Relaxed structures from a DFT study of Mn on Zn's site in MgZn7Se8 (F-43m)

They can include metastable forms and reference structures, such as a clean host or a free molecule. Learned potentials proposed many of the starting structures, and made any amorphous part.

A periodic cell (Mg8MnSe64Zn55, charge +1, net moment 4 μB), relaxed in r2SCAN:
128
Lattice="-11.4043 0 11.4043 0 11.4043 11.4043 -11.4043 11.4043 0" pbc="T T T"
Zn -2.848 2.849 0.005
Mg -5.7 5.697 0.005
Zn -8.558 8.556 0.004
Zn -2.85 0.006 2.85
Zn -0.005 2.849 2.848
Zn -8.562 11.398 2.847
Zn -5.706 2.853 2.856
Zn -8.553 5.701 2.856
Zn -2.855 5.705 2.855
Zn -11.408 8.555 2.853
Zn -5.703 8.551 2.854
Se -4.279 4.273 4.279
Se -7.13 7.124 4.279
Se -9.982 9.969 4.279
Se -12.834 12.828 4.279
Mg -5.704 0.002 5.705
Zn -8.553 2.853 5.704
Zn -2.857 2.854 5.705
Mg -11.403 5.697 5.708
Zn -5.705 5.703 5.705
Mg -0.003 5.697 5.702
Zn -14.244 8.575 5.7
Zn -8.555 8.551 5.706
Zn -2.854 8.551 5.704
Zn -11.409 11.404 5.698
Mg -5.703 11.396 5.705
Zn -8.576 14.233 5.688
Se -7.131 4.273 7.131
Se -4.279 7.125 7.131
Se -12.829 9.981 7.137
Se -9.989 12.819 7.134
Se -9.947 7.158 7.164
Se -7.163 9.941 7.164
Se -15.65 12.862 7.164
Se -12.867 15.646 7.163
Zn -8.56 0.007 8.559
Zn -11.407 2.85 8.559
Zn -5.704 2.854 8.553
Zn -14.244 5.703 8.57
Zn -8.554 5.705 8.555
Zn -2.856 5.702 8.553
Zn -17.118 8.576 8.573
Zn -11.401 8.554 8.555
Zn -5.706 8.552 8.556
Zn -0.003 8.556 8.556
Zn -14.258 11.415 8.557
Zn -8.554 11.4 8.554
Zn -2.847 11.4 8.561
Zn -5.689 14.232 8.577
Zn -11.413 14.259 8.553
Zn -8.569 17.123 8.57
Se -7.163 7.157 9.948
Se -9.946 9.944 9.947
Se -15.649 15.645 9.946
Se -9.981 4.273 9.979
Se -12.827 7.13 9.987
Se -15.679 9.981 9.986
Se -4.278 9.971 9.981
Se -18.535 12.827 9.98
Se -7.133 12.82 9.99
Se -12.862 12.863 9.95
Se -9.984 15.675 9.985
Se -12.833 18.528 9.979
Zn -8.563 2.848 11.402
Zn -11.407 5.701 11.407
Mg -5.706 5.698 11.404
Zn -14.259 8.554 11.412
Zn -8.554 8.554 11.402
Zn -2.851 8.557 11.405
Zn -17.115 11.405 11.406
Mg -11.405 11.401 11.407
Zn -5.699 11.405 11.409
Zn -14.259 14.258 11.4
Zn -8.554 14.258 11.413
Zn -11.409 17.118 11.409
Mg -11.406 22.804 11.406
Se -12.834 4.273 12.834
Se -9.987 7.13 12.827
Se -18.534 9.97 12.832
Se -7.136 9.982 12.829
Se -15.679 12.82 12.825
Se -4.278 12.828 12.834
Se -12.831 15.674 12.832
Se -9.98 18.527 12.835
Se -15.65 7.157 12.866
Se -12.865 9.944 12.867
Se -21.354 12.857 12.865
Se -9.949 12.863 12.864
Se -18.573 15.641 12.861
Se -7.162 15.646 12.867
Se -15.652 18.562 12.864
Se -12.866 21.344 12.867
Zn -8.57 5.702 14.243
Zn -5.699 8.576 14.242
Zn -17.125 14.233 14.235
Zn -14.247 17.123 14.246
Zn -11.411 8.554 14.26
Zn -14.258 11.4 14.259
Zn -8.556 11.414 14.259
Zn -11.4 14.258 14.26
Se -15.648 9.94 15.649
Se -18.571 12.848 15.647
Se -21.353 15.641 15.646
Se -15.648 21.35 15.648
Se -12.865 7.157 15.651
Se -9.985 9.982 15.68
Se -12.825 12.82 15.679
Se -7.163 12.861 15.651
Se -15.657 15.633 15.655
Se -9.945 15.645 15.65
Se -18.56 18.556 15.659
Se -12.865 18.56 15.655
Zn -8.571 8.575 17.115
Zn -11.406 11.406 17.116
Zn -14.239 14.235 17.121
Mn -17.111 17.09 17.112
Se -12.832 9.97 18.535
Se -9.981 12.829 18.535
Se -15.646 12.85 18.571
Se -18.563 15.632 18.565
Se -12.866 15.644 18.57
Se -21.353 18.561 18.565
Se -15.66 18.557 18.562
Se -18.57 21.351 18.57
Se -12.864 12.857 21.354
Se -15.646 15.641 21.354
Se -18.566 18.561 21.356
Se -21.35 21.343 21.35

A periodic cell (Mg8MnSe64Zn55, net moment 5 μB), relaxed in r2SCAN:
128
Lattice="-11.4043 0 11.4043 0 11.4043 11.4043 -11.4043 11.4043 0" pbc="T T T"
Zn -2.85 2.849 0.001
Zn -8.557 8.556 0.002
Zn -2.851 0.002 2.849
Zn -0.003 2.849 2.848
Zn -8.558 11.405 2.85
Zn -5.705 2.851 2.853
Zn -8.556 5.703 2.852
Zn -2.853 5.704 2.852
Zn -11.407 8.556 2.851
Zn -5.704 8.553 2.851
Se -4.278 4.275 4.277
Se -7.13 7.126 4.277
Se -9.98 9.975 4.276
Se -12.833 12.829 4.276
Zn -8.554 2.852 5.703
Zn -2.854 2.851 5.703
Zn -5.704 5.703 5.703
Zn -14.242 8.568 5.701
Zn -8.557 8.553 5.703
Zn -2.852 8.553 5.703
Zn -11.408 11.404 5.699
Mg -5.703 11.401 5.703
Zn -8.573 14.237 5.7
Mg -11.404 17.102 5.704
Se -7.13 4.275 7.129
Se -4.278 7.126 7.129
Se -12.825 9.984 7.134
Se -9.991 12.818 7.134
Se -9.948 7.157 7.16
Se -7.162 9.942 7.161
Se -15.652 12.862 7.16
Se -12.866 15.646 7.162
Zn -8.559 0.003 8.557
Zn -11.406 2.849 8.558
Zn -5.704 2.852 8.553
Zn -14.242 5.703 8.569
Zn -8.555 5.704 8.554
Zn -2.853 5.703 8.554
Zn -17.113 8.571 8.572
Zn -11.402 8.554 8.553
Zn -5.704 8.553 8.555
Zn -0.003 8.556 8.556
Zn -14.258 11.411 8.554
Zn -8.555 11.4 8.554
Zn -2.851 11.406 8.556
Zn -5.702 14.237 8.572
Zn -11.412 14.255 8.556
Zn -8.574 17.111 8.573
Se -7.16 7.157 9.947
Se -9.947 9.943 9.946
Se -12.863 12.859 9.949
Se -15.65 15.646 9.945
Se -9.979 4.274 9.978
Se -12.824 7.132 9.988
Se -15.678 9.985 9.987
Se -4.277 9.975 9.978
Se -18.536 12.83 9.979
Se -7.135 12.818 9.99
Se -9.99 15.674 9.989
Se -12.833 18.532 9.979
Zn -8.56 2.849 11.404
Zn -11.407 5.699 11.405
Zn -14.259 8.554 11.41
Zn -8.553 8.553 11.4
Zn -2.852 8.556 11.405
Zn -17.114 11.404 11.404
Mg -11.405 11.4 11.405
Zn -5.699 11.404 11.406
Zn -14.257 14.256 11.4
Zn -8.556 14.256 11.41
Mg -17.108 17.103 11.406
Zn -11.407 17.111 11.406
Mg -5.703 17.102 11.405
Mg -11.406 22.805 11.405
Se -12.833 4.273 12.832
Se -9.989 7.132 12.823
Se -18.536 9.976 12.833
Se -7.135 9.984 12.824
Se -15.678 12.819 12.821
Se -4.277 12.83 12.832
Se -12.824 15.674 12.823
Se -9.98 18.532 12.832
Se -15.651 7.158 12.865
Se -12.865 9.944 12.864
Se -21.354 12.859 12.863
Se -9.949 12.86 12.863
Se -18.57 15.644 12.862
Se -7.162 15.647 12.866
Se -15.649 18.564 12.862
Se -12.865 21.349 12.863
Zn -8.571 5.703 14.24
Zn -5.703 8.569 14.241
Zn -17.113 14.236 14.238
Zn -14.241 17.11 14.24
Zn -11.411 8.554 14.257
Zn -14.258 11.401 14.256
Zn -8.555 11.411 14.257
Zn -11.402 14.256 14.255
Se -15.65 9.942 15.649
Se -18.568 12.858 15.649
Se -21.353 15.643 15.646
Se -15.643 15.637 15.641
Se -9.946 15.646 15.649
Se -18.57 18.566 15.648
Se -12.863 18.564 15.648
Se -15.647 21.349 15.646
Se -12.864 7.157 15.651
Se -9.988 9.985 15.677
Se -12.823 12.819 15.676
Se -7.161 12.861 15.651
Zn -8.572 8.57 17.11
Zn -11.406 11.405 17.112
Zn -14.24 14.238 17.109
Mn -17.112 17.09 17.11
Mg -11.407 17.103 17.107
Mg -17.107 22.804 17.107
Se -12.833 9.976 18.535
Se -9.98 12.83 18.535
Se -15.649 12.859 18.567
Se -18.577 15.636 18.576
Se -12.864 15.644 18.569
Se -21.355 18.565 18.568
Se -15.65 18.566 18.569
Se -18.571 21.352 18.569
Se -12.863 12.859 21.353
Se -15.647 15.643 21.352
Se -18.569 18.564 21.355
Se -21.352 21.348 21.352

A periodic cell (Mg4MnSe32Zn27, charge +2, net moment 3 μB), relaxed in HSE06:
64
Lattice="0 11.4043 0 -11.4043 0 0 0 0 11.4043" pbc="T T T"
Zn -2.852 8.552 0.003
Se -4.274 1.427 1.421
Se -7.15 4.253 1.443
Se -1.421 4.271 1.418
Se -9.977 7.13 1.421
Se -7.132 9.983 1.418
Se -1.451 9.953 1.449
Se -9.945 1.459 1.458
Se -4.245 7.159 1.451
Zn -5.735 2.827 2.83
Zn -8.577 5.668 2.83
Zn -2.831 5.717 2.826
Zn -5.686 8.573 2.826
Zn -0.006 8.55 2.848
Zn -2.854 11.398 2.848
Zn -8.554 -0.001 2.852
Zn 0 2.85 2.852
Se -7.158 1.458 4.249
Se -9.946 4.246 4.249
Se -4.246 4.255 4.236
Se -7.149 7.158 4.235
Se -1.454 7.158 4.24
Se -4.246 9.95 4.24
Se -1.426 1.429 4.269
Se -9.975 9.978 4.269
Mg -5.696 0.002 5.69
Zn -8.569 2.835 5.697
Zn -2.838 2.829 5.729
Mg -11.402 5.707 5.69
Mn -5.695 5.708 5.694
Zn -8.574 8.565 5.729
Zn -2.831 8.573 5.68
Zn -0.002 11.402 5.708
Se -9.981 1.423 7.122
Se -7.141 4.263 7.135
Se -1.448 4.253 7.145
Se -4.241 7.162 7.146
Se -7.15 9.956 7.145
Se -1.421 9.982 7.125
Se -4.253 1.458 7.154
Se -9.946 7.151 7.154
Zn -0.001 8.548 8.549
Zn -2.856 11.403 8.549
Zn -5.704 2.834 8.566
Zn -0.002 2.845 8.551
Zn -8.57 5.699 8.566
Zn -2.837 5.669 8.573
Zn -5.735 8.567 8.573
Zn -8.558 11.402 8.551
Se -1.461 1.461 9.939
Se -4.253 4.245 9.943
Se -7.159 7.15 9.943
Se -9.942 9.943 9.939
Se -7.129 1.423 9.977
Se -9.981 4.274 9.977
Se -1.425 7.13 9.973
Se -4.274 9.979 9.973
Mg -11.4 0.004 11.394
Zn -8.559 2.844 11.403
Zn -2.856 2.848 11.4
Mg -5.697 5.707 11.4
Zn -0.002 5.686 11.402
Zn -8.555 8.547 11.4
Zn -5.717 11.402 11.402

A periodic cell (Mg4MnSe32Zn27, charge +1, net moment 4 μB), relaxed in HSE06:
64
Lattice="0 11.4043 0 -11.4043 0 0 0 0 11.4043" pbc="T T T"
Zn -8.553 2.85 0.003
Zn -2.857 8.546 0.002
Se -4.274 1.427 1.42
Se -1.421 4.273 1.417
Se -9.976 7.129 1.42
Se -7.13 9.983 1.417
Se -1.453 9.951 1.446
Se -9.944 1.459 1.457
Se -7.145 4.258 1.455
Se -4.248 7.155 1.457
Zn -5.719 2.835 2.839
Zn -8.569 5.685 2.839
Zn -2.838 5.704 2.832
Zn -5.7 8.566 2.832
Zn -0.004 8.552 2.845
Zn -2.852 11.4 2.845
Zn -0.003 2.849 2.851
Zn -8.555 11.401 2.851
Se -7.155 1.457 4.249
Se -9.947 4.249 4.249
Se -4.237 4.252 4.248
Se -7.152 7.167 4.248
Se -1.454 7.157 4.24
Se -4.246 9.95 4.24
Se -1.419 1.422 4.27
Se -9.982 9.984 4.27
Mg -5.696 0.002 5.693
Zn -8.569 2.835 5.7
Zn -2.838 2.827 5.704
Mg -11.402 5.708 5.693
Mn -5.698 5.706 5.688
Zn -8.577 8.566 5.704
Zn -2.833 8.571 5.682
Zn -0.002 11.402 5.696
Se -9.981 1.423 7.126
Se -1.448 4.248 7.146
Se -7.147 4.256 7.146
Se -7.156 9.956 7.146
Se -1.421 9.983 7.126
Se -4.247 1.457 7.155
Se -9.946 7.157 7.155
Se -4.238 7.166 7.153
Zn -0.002 8.547 8.547
Zn -2.857 11.402 8.546
Zn -5.709 2.836 8.556
Zn -0.004 2.846 8.55
Zn -8.567 5.694 8.556
Zn -2.842 5.673 8.56
Zn -5.731 8.562 8.56
Zn -8.558 11.4 8.55
Se -1.46 1.457 9.944
Se -4.255 4.247 9.944
Se -7.157 7.149 9.944
Se -9.947 9.944 9.944
Se -7.128 1.426 9.981
Se -9.978 4.275 9.981
Se -1.427 7.128 9.976
Se -4.276 9.977 9.976
Mg -11.4 0.004 11.396
Zn -2.858 2.85 11.397
Mg -5.697 5.707 11.399
Zn -0.003 5.689 11.401
Zn -8.553 8.546 11.397
Zn -5.714 11.401 11.401

A periodic cell (Mg4MnSe32Zn27, net moment 5 μB), relaxed in HSE06:
64
Lattice="0 11.4043 0 -11.4043 0 0 0 0 11.4043" pbc="T T T"
Zn -8.556 8.547 -0.001
Zn -5.705 11.403 -0.001
Se -4.277 1.422 1.417
Se -7.152 4.252 1.446
Se -1.423 4.276 1.418
Se -9.983 7.125 1.419
Se -7.127 9.98 1.418
Se -1.451 9.951 1.448
Se -9.948 1.456 1.453
Se -4.246 7.156 1.45
Zn -5.709 2.836 2.836
Zn -8.561 5.699 2.838
Zn -2.846 5.694 2.839
Zn -5.703 8.562 2.838
Zn -2.852 11.4 2.847
Zn 0 2.852 2.852
Zn -0.008 8.546 2.852
Zn -8.555 11.398 2.85
Se -7.158 1.452 4.243
Se -9.947 4.248 4.243
Se -4.247 4.239 4.236
Se -7.158 7.162 4.237
Se -1.459 7.154 4.245
Se -4.247 9.949 4.243
Se -1.422 1.423 4.272
Se -9.982 9.979 4.273
Mg -5.698 0.003 5.694
Zn -8.562 2.839 5.701
Zn -2.844 2.841 5.697
Mg -11.4 5.706 5.693
Mn -5.698 5.706 5.696
Zn -8.56 8.561 5.699
Zn -2.847 8.56 5.702
Zn -0.002 11.402 5.698
Se -9.983 1.423 7.12
Se -1.453 4.254 7.146
Se -7.153 9.954 7.148
Se -1.422 9.98 7.121
Se -4.246 1.453 7.152
Se -7.157 4.244 7.154
Se -9.947 7.155 7.151
Se -4.247 7.164 7.16
Zn -0.007 2.854 8.544
Zn 0 8.547 8.547
Zn -8.554 11.402 8.547
Zn -2.854 11.4 8.549
Zn -5.705 2.839 8.56
Zn -8.562 5.695 8.56
Zn -2.845 5.701 8.559
Zn -5.709 8.565 8.564
Se -1.457 1.457 9.942
Se -4.248 4.247 9.946
Se -7.158 7.156 9.947
Se -9.948 9.947 9.943
Se -7.125 1.422 9.976
Se -9.982 4.276 9.977
Se -1.421 7.125 9.976
Se -4.278 9.983 9.98
Mg -11.401 0.004 11.395
Zn -2.855 2.85 11.401
Zn -8.551 2.851 11.402
Mg -5.698 5.707 11.397
Zn -0.002 5.699 11.402
Zn -2.851 8.55 11.402

A periodic cell (Mg4MnSe32Zn27, charge -1, net moment 2 μB), relaxed in HSE06:
64
Lattice="0 11.4043 0 -11.4043 0 0 0 0 11.4043" pbc="T T T"
Zn -8.54 2.861 0.012
Zn -0.013 5.694 0
Zn -2.859 8.545 0
Se -4.273 1.414 1.409
Se -1.424 4.268 1.416
Se -9.988 7.13 1.407
Se -7.135 9.98 1.417
Se -1.452 9.956 1.44
Se -9.944 1.459 1.453
Se -7.148 4.259 1.459
Se -4.246 7.16 1.46
Zn -0.001 8.556 2.838
Zn -2.857 11.397 2.846
Zn -8.544 0.01 2.856
Zn -11.401 2.855 2.853
Zn -5.663 2.864 2.858
Zn -8.546 5.741 2.862
Zn -2.857 5.675 2.865
Zn -5.736 8.541 2.867
Se -7.154 1.469 4.243
Se -9.943 4.245 4.241
Se -1.452 7.165 4.235
Se -4.244 9.946 4.241
Se -1.415 1.417 4.264
Se -4.241 4.249 4.267
Se -7.159 7.161 4.271
Se -9.988 9.993 4.262
Mg -5.693 0.012 5.694
Zn -8.546 2.861 5.731
Zn -2.843 2.855 5.682
Mg -11.396 5.713 5.692
Mn -5.714 5.688 5.662
Zn -2.87 8.528 5.722
Zn -8.559 8.562 5.678
Zn -0.011 11.398 5.704
Se -9.985 1.416 7.126
Se -7.138 4.263 7.14
Se -4.282 7.117 7.112
Se -7.15 9.953 7.147
Se -1.428 9.976 7.127
Se -4.244 1.466 7.159
Se -1.442 4.25 7.151
Se -9.945 7.164 7.161
Zn -11.401 2.851 8.55
Zn -5.738 2.854 8.548
Zn -8.55 5.668 8.545
Zn -2.869 5.723 8.524
Zn -5.675 8.528 8.52
Zn -8.546 11.395 8.549
Zn -2.862 11.401 8.55
Zn -0.009 8.544 8.553
Se -1.455 1.451 9.941
Se -4.242 4.243 9.941
Se -7.158 7.159 9.937
Se -9.952 9.949 9.944
Se -7.135 1.412 9.992
Se -9.988 4.272 9.992
Se -1.428 7.123 9.979
Se -4.277 9.975 9.976
Mg -11.396 0.009 11.397
Zn -2.856 2.845 11.396
Mg -5.694 5.708 11.394
Zn -8.553 8.545 11.394
Zn -5.706 11.389 11.403

A periodic cell (Mg4MnSe32Zn27, charge -1, net moment 4 μB), relaxed in HSE06:
64
Lattice="0 11.4043 0 -11.4043 0 0 0 0 11.4043" pbc="T T T"
Zn -2.853 2.848 -0.001
Zn -8.555 8.551 -0.001
Se -4.275 1.417 1.414
Se -1.421 4.271 1.416
Se -9.987 7.128 1.413
Se -1.455 9.949 1.45
Se -7.132 9.983 1.416
Se -9.945 1.458 1.452
Se -7.156 4.248 1.452
Se -4.244 7.16 1.453
Zn -2.848 0.001 2.844
Zn -5.699 2.84 2.83
Zn -0.004 2.848 2.849
Zn -8.565 5.705 2.829
Zn -2.84 5.696 2.836
Zn -11.402 8.556 2.843
Zn -5.707 8.563 2.836
Zn -8.555 11.4 2.849
Se -7.158 1.459 4.239
Se -9.945 4.246 4.238
Se -4.242 4.24 4.238
Se -7.165 7.162 4.237
Se -1.456 7.16 4.239
Se -4.243 9.946 4.239
Se -1.419 1.418 4.271
Se -9.986 9.986 4.27
Mg -5.701 0.001 5.696
Zn -8.571 2.833 5.703
Zn -2.835 2.84 5.696
Mg -11.403 5.702 5.697
Mn -5.711 5.694 5.703
Zn -8.564 8.57 5.695
Zn -2.84 8.562 5.702
Zn -0.003 11.401 5.703
Se -9.986 1.417 7.126
Se -1.421 9.982 7.127
Se -4.243 1.458 7.154
Se -7.17 4.234 7.164
Se -1.456 4.247 7.152
Se -9.945 7.161 7.154
Se -4.243 7.16 7.157
Se -7.156 9.948 7.152
Zn -8.55 0 8.545
Zn -11.403 2.854 8.546
Zn -5.709 2.833 8.566
Zn -8.571 5.696 8.566
Zn -2.836 5.703 8.559
Zn -5.7 8.568 8.558
Zn -0.005 8.55 8.551
Zn -2.853 11.399 8.551
Se -1.457 1.458 9.941
Se -4.244 4.245 9.941
Se -7.158 7.16 9.941
Se -9.946 9.947 9.941
Se -7.132 1.418 9.982
Se -9.986 4.272 9.982
Se -1.419 7.128 9.981
Se -4.275 9.985 9.982
Mg -11.402 0.001 11.398
Zn -8.55 2.854 11.399
Mg -5.701 5.703 11.398
Zn -0.003 5.696 11.401
Zn -2.848 8.556 11.398
Zn -5.708 11.401 11.402

A periodic cell (Mg4MnSe32Zn27, charge +2, net moment 3 μB), relaxed in DD-RSH-CAM with forces of up to 0.11 eV/Å left:
64
Lattice="0 11.4043 0 -11.4043 0 0 0 0 11.4043" pbc="T T T"
Zn -8.559 2.844 -0.001
Zn -2.852 8.552 0.004
Se -4.271 1.423 1.417
Se -7.144 4.259 1.435
Se -1.419 4.268 1.415
Se -9.981 7.133 1.417
Se -4.25 7.153 1.444
Se -7.136 9.985 1.415
Se -1.443 9.961 1.441
Se -9.952 1.452 1.451
Zn -5.734 2.823 2.826
Zn -8.581 5.67 2.826
Zn -2.826 5.716 2.821
Zn -5.687 8.577 2.821
Zn -0.007 8.55 2.848
Zn -2.853 11.397 2.848
Zn -8.554 0 2.852
Zn 0.001 2.849 2.852
Se -4.219 4.226 4.21
Se -7.177 7.185 4.209
Se -1.448 7.152 4.245
Se -4.251 9.956 4.245
Se -1.422 1.425 4.265
Se -7.153 1.451 4.254
Se -9.953 4.251 4.254
Se -9.979 9.982 4.265
Mg -5.695 0.003 5.69
Zn -8.573 2.83 5.698
Zn -2.833 2.825 5.728
Mg -11.401 5.708 5.69
Mn -5.698 5.706 5.696
Zn -8.579 8.57 5.728
Zn -2.827 8.577 5.681
Zn -0.002 11.402 5.708
Se -9.984 1.42 7.125
Se -4.258 1.451 7.149
Se -1.44 4.26 7.138
Se -9.953 7.145 7.149
Se -7.144 9.964 7.139
Se -1.419 9.985 7.129
Se -7.166 4.238 7.16
Se -4.215 7.189 7.175
Zn -2.856 0 8.55
Zn 0 8.548 8.55
Zn -5.705 2.83 8.57
Zn -0.004 2.845 8.551
Zn -8.574 5.698 8.57
Zn -2.832 5.67 8.577
Zn -5.733 8.572 8.577
Zn -8.558 11.4 8.551
Se -1.455 1.454 9.946
Se -7.154 7.145 9.95
Se -9.95 9.949 9.946
Se -7.132 1.42 9.98
Se -4.259 4.25 9.95
Se -9.984 4.271 9.98
Se -1.421 7.133 9.977
Se -4.271 9.983 9.977
Mg -11.399 0.005 11.394
Zn -2.856 2.848 11.399
Mg -5.696 5.708 11.399
Zn -0.002 5.686 11.402
Zn -8.556 8.547 11.399
Zn -5.717 11.401 11.402

A periodic cell (Mg4MnSe32Zn27, charge +1, net moment 4 μB), relaxed in DD-RSH-CAM:
64
Lattice="0 11.4043 0 -11.4043 0 0 0 0 11.4043" pbc="T T T"
Zn -8.554 2.85 0.004
Zn -2.857 8.546 0.002
Se -4.272 1.424 1.417
Se -7.139 4.265 1.447
Se -1.419 4.27 1.415
Se -9.98 7.132 1.418
Se -7.134 9.985 1.415
Se -1.445 9.959 1.438
Se -9.951 1.453 1.451
Se -4.254 7.15 1.451
Zn -5.718 2.831 2.833
Zn -8.573 5.685 2.833
Zn -2.834 5.703 2.827
Zn -5.7 8.57 2.827
Zn -0.005 8.552 2.844
Zn -2.852 11.399 2.844
Zn -0.002 2.849 2.85
Zn -8.555 11.402 2.85
Se -4.22 4.232 4.225
Se -7.172 7.184 4.225
Se -1.448 7.152 4.245
Se -4.252 9.956 4.245
Se -1.418 1.42 4.268
Se -7.15 1.451 4.254
Se -9.953 4.254 4.254
Se -9.984 9.986 4.268
Mg -5.695 0.003 5.692
Zn -8.572 2.832 5.7
Zn -2.835 2.825 5.703
Mg -11.401 5.708 5.692
Mn -5.7 5.704 5.69
Zn -8.579 8.569 5.703
Zn -2.83 8.574 5.684
Zn -0.002 11.402 5.695
Se -9.983 1.421 7.128
Se -1.441 4.254 7.14
Se -7.149 9.963 7.14
Se -1.418 9.985 7.129
Se -4.253 1.451 7.15
Se -7.167 4.237 7.166
Se -9.953 7.151 7.15
Se -4.217 7.187 7.178
Zn -0.001 8.546 8.547
Zn -2.857 11.402 8.547
Zn -5.708 2.833 8.561
Zn -0.005 2.845 8.55
Zn -8.571 5.695 8.561
Zn -2.838 5.673 8.565
Zn -5.73 8.566 8.565
Zn -8.558 11.399 8.55
Se -7.131 1.424 9.983
Se -1.454 1.45 9.952
Se -9.98 4.272 9.983
Se -4.26 4.252 9.952
Se -7.152 7.144 9.951
Se -1.423 7.13 9.98
Se -9.953 9.95 9.951
Se -4.273 9.981 9.98
Mg -11.399 0.005 11.395
Zn -2.858 2.85 11.397
Mg -5.696 5.708 11.398
Zn -0.003 5.689 11.401
Zn -8.554 8.546 11.397
Zn -5.714 11.401 11.401

A periodic cell (Mg4MnSe32Zn27, net moment 5 μB), relaxed in DD-RSH-CAM:
64
Lattice="0 11.4043 0 -11.4043 0 0 0 0 11.4043" pbc="T T T"
Zn -8.552 2.851 -0.001
Zn -5.705 11.403 -0.001
Se -9.954 1.449 1.447
Se -4.275 1.42 1.416
Se -7.146 4.258 1.439
Se -1.422 4.273 1.417
Se -9.985 7.127 1.418
Se -4.252 7.15 1.444
Se -7.13 9.981 1.417
Se -1.444 9.958 1.441
Zn -5.71 2.833 2.832
Zn -8.564 5.698 2.834
Zn -2.842 5.695 2.835
Zn -5.701 8.566 2.833
Zn -8.555 11.399 2.85
Zn -2.851 11.399 2.847
Zn -11.403 2.851 2.851
Zn -0.009 8.547 2.851
Se -7.153 1.445 4.249
Se -4.236 4.227 4.223
Se -9.954 4.253 4.249
Se -7.17 7.174 4.225
Se -4.253 9.955 4.249
Se -1.421 1.421 4.27
Se -1.454 7.148 4.251
Se -9.984 9.98 4.271
Mg -5.697 0.004 5.693
Zn -8.566 2.835 5.699
Zn -2.84 2.837 5.698
Mg -11.399 5.707 5.692
Mn -5.699 5.705 5.697
Zn -8.563 8.565 5.7
Zn -2.843 8.564 5.701
Zn -0.002 11.402 5.698
Se -9.984 1.421 7.123
Se -4.252 1.446 7.147
Se -1.446 4.26 7.14
Se -9.953 7.149 7.146
Se -7.146 9.962 7.141
Se -1.421 9.981 7.124
Se -7.17 4.23 7.167
Se -4.235 7.177 7.173
Zn -0.008 2.854 8.544
Zn -11.403 8.548 8.548
Zn -8.554 11.4 8.547
Zn -2.853 11.401 8.55
Zn -5.703 2.835 8.564
Zn -8.565 5.697 8.564
Zn -2.841 5.699 8.562
Zn -5.71 8.569 8.567
Se -1.451 1.45 9.949
Se -9.954 9.952 9.95
Se -7.128 1.42 9.978
Se -9.984 4.273 9.978
Se -4.254 4.253 9.953
Se -1.42 7.127 9.978
Se -7.153 7.15 9.953
Se -4.276 9.985 9.982
Mg -11.4 0.005 11.394
Zn -2.855 2.849 11.4
Mg -5.697 5.708 11.396
Zn -0.002 5.699 11.402
Zn -8.557 8.548 11.402
Zn -2.85 8.551 11.403

A periodic cell (Mg4MnSe32Zn27, charge -1, net moment 2 μB), relaxed in DD-RSH-CAM with forces of up to 0.12 eV/Å left:
64
Lattice="0 11.4043 0 -11.4043 0 0 0 0 11.4043" pbc="T T T"
Zn -8.54 2.861 0.012
Zn -0.013 5.694 0
Zn -2.859 8.547 -0.001
Zn -5.706 11.388 0
Se -4.271 1.41 1.405
Se -9.951 1.453 1.446
Se -1.425 4.267 1.416
Se -9.988 7.132 1.406
Se -7.139 9.981 1.418
Se -1.444 9.963 1.431
Se -7.139 4.263 1.451
Se -4.249 7.153 1.453
Zn -0.001 8.558 2.837
Zn -2.854 11.398 2.843
Zn -8.546 0.011 2.854
Zn -11.401 2.854 2.852
Zn -5.66 2.859 2.853
Zn -8.554 5.728 2.851
Zn -2.854 5.676 2.864
Zn -5.729 8.549 2.857
Se -7.149 1.461 4.245
Se -9.951 4.248 4.249
Se -7.18 7.176 4.24
Se -1.444 7.16 4.239
Se -4.247 9.955 4.247
Se -1.413 1.413 4.262
Se -4.238 4.241 4.254
Se -9.989 9.995 4.261
Mg -5.692 0.015 5.694
Zn -8.55 2.853 5.731
Zn -2.841 2.855 5.676
Mg -11.397 5.714 5.691
Mn -5.727 5.694 5.674
Zn -2.862 8.532 5.721
Zn -8.562 8.566 5.681
Zn -0.011 11.397 5.704
Se -9.989 1.411 7.129
Se -1.433 4.254 7.145
Se -4.259 7.133 7.132
Se -7.143 9.962 7.144
Se -1.427 9.98 7.131
Se -4.246 1.46 7.154
Se -7.157 4.244 7.158
Se -9.953 7.159 7.157
Zn -8.552 5.675 8.549
Zn -2.863 5.715 8.53
Zn -5.672 8.532 8.525
Zn -5.738 2.847 8.555
Zn -11.401 2.85 8.551
Zn -0.009 8.546 8.553
Zn -8.548 11.395 8.551
Zn -2.861 11.403 8.552
Se -1.448 1.446 9.948
Se -4.248 4.247 9.949
Se -7.152 7.155 9.945
Se -7.138 1.408 9.997
Se -9.986 4.272 9.991
Se -1.429 7.124 9.979
Se -9.959 9.954 9.951
Se -4.277 9.979 9.979
Mg -11.396 0.01 11.396
Zn -2.855 2.844 11.396
Mg -5.693 5.709 11.393
Zn -8.553 8.546 11.393
